First-principles data

Crystal & Theory & Remark & Adatom adsorption energy, E$_{ads}$ = E(slab+atom) − E(slab) − E(atom) [eV] \\
\hline
a single Mo adatom on Mo(110) with Bi in a quarter of its top layer & r2SCAN+rVV10 & this method missed its lab check on metal adatoms; the adatom is metastable, as it's lower once it enters or rearranges the surface; the adatom is partly embedded, or the surface buckles under it; the added element's arrangement is assumed & -3.694 \\
homoepitaxial Cu adatom on Cu(110) under 1.5% biaxial compressive strain & DFT-PBEsol & the same calculation in r2SCAN+rVV10 missed its lab check on metal adatoms & -3.658 \\
a single Ru adatom on Ru(0001) with a quarter monolayer of C & r2SCAN+rVV10 & this method missed its lab check on metal adatoms; the adatom is metastable, as it's lower once it enters or rearranges the surface; the added element's arrangement is assumed & -5.599 \\
individual Ir atom on the (100) surface of W & DFT-PBEsol & the same calculation in r2SCAN+rVV10 missed its lab check on metal adatoms & -9.048 \\
individual Ir atom on the (111) surface of Al & r2SCAN+rVV10 & this method missed its lab check on metal adatoms; the adatom is metastable, as it's lower once it enters or rearranges the surface & -6.720 \\
a single Rh adatom on bare InP(110) & HSE06+D3(BJ)//r2SCAN+rVV10 & the same calculation in r2SCAN+rVV10 missed its lab check on metal adatoms; it lies within the top layers, so is no ordinary adatom & -3.834 \\
individual Cu atom on the (111) surface of Pd & RPBE & the same calculation in r2SCAN+rVV10 missed its lab check on metal adatoms; the slab's magnetism may be an artefact & -2.462 \\
isolated Zn adatom on H-passivated Si(111) with one H per top-layer Si atom & DFT-PBEsol & the same calculation in r2SCAN+rVV10 missed its lab check on metal adatoms & -0.082 \\
single copper adatom on iridium (111) subjected to 3% in-plane biaxial compression & RPBE & the same calculation in r2SCAN+rVV10 missed its lab check on metal adatoms & -2.679 \\
a single Pt adatom on monolayer WSe2 & r2SCAN+rVV10 & this method missed its lab check on metal adatoms & -2.673 \\
a single Cu adatom on Rh(111) under 1.5% of biaxial compression & DFT-PBEsol & the same calculation in r2SCAN+rVV10 missed its lab check on metal adatoms & -3.400 \\
a single Co adatom on Ta(110) with Al in a quarter of its top layer & r2SCAN+rVV10 & this method missed its lab check on metal adatoms; the added element's arrangement is assumed & -4.570 \\